Formula & Space group & System & Functional & Remark & Electron effective mass [electron masses] \\
\hline
ordered Si0.5Ge0.5 & P21/m & under biaxial strain of +2% in the (001) plane & GGA-PBE & doubtful: the gap is so narrow that the bands may be inverted & 0.14 \\
ScAlO3 (scandium aluminate) & R32 & uniaxial strain ∥ [0001]: +2% & vdW-DF & - & 1.92 \\
karrooite (magnesium dititanate) & - & under biaxial strain of -2% in the (100) plane & GGA-PBE & doubtful & 1.75 \\
WTeO6 & P4mm & - & GGA-PBEsol & - & 0.32 \\
LaScHf2O7 & Immm & C2 order with 67% unlike pairs & r²SCAN & doubtful: the cells may differ in a second way, such as a distortion that only some of them made, so their differences needn't come from the stated change & 5.77 \\
Ca3P2 (calcium phosphide) & P-3m1 & - & GGA-PBEsol & - & 0.59 \\
Ba3ZrTi2O9 & P4/mmm & -3.6% biaxial strain in the (001) plane, other dimensions held & GGA-PBEsol & - & 0.58 \\
ordered ZnGa0.5Al1.5O4 & Cm & under biaxial strain of +0.8% in the (100) plane & DFT-LDA & - & 0.30 \\
TiSnPb2O6 & P4/mmm & - & r²SCAN & doubtful & 0.77 \\
ilmenite lithium niobate & - & under biaxial strain of +1.2% in the (10-10) plane & GGA-PBEsol & doubtful & 1.89 \\
SbTeI (antimony telluroiodide) & P21/c & - & r²SCAN+D3(BJ) & - & 0.23 \\
Ti2Sc2O7 & C2/m & uniaxial strain ∥ [100]: +0.75% & GGA-PBEsol & - & 2.75 \\